Computed values

the product-side complex on the gas-phase ligand-exchange pathway from ZrHCl3 + SiH4 to ZrH2Cl2 + SiH3Cl (in the singlet electronic state) was studied in ωB97X-D3(BJ), where its Zr–Cl distance (bond broken in the reaction) equals 2.72 angstrom, its Zr-Cl Mayer bond order (bond broken by the reaction) equals 0.35, its Si–H distance (bond broken in the reaction) equals 2.65 angstrom, its Si-H Mayer bond order (bond broken by the reaction) equals 0.05, its Zr–H distance (bond formed in the reaction) equals 1.85 angstrom and its MBO of the Zr–H bond that forms in the reaction equals 0.92.
gaseous ZrCl3(hmds)⁻ (doublet, anion of: (bis(trimethylsilyl)amido)trichlorozirconium) was studied in ωB97X-D3(BJ), where its Zr–Cl distance (center to ligand) equals 2.444 angstrom, its Zr–N distance equals 2.089 angstrom, its smallest Cl–Zr–Cl valence angle equals 99 deg, its maximum bond angle θ(Cl-Zr-Cl) equals 135 deg, its smallest Cl–Zr–N bond angle equals 99 deg and its θ_max(Cl–Zr–N) equals 125 deg.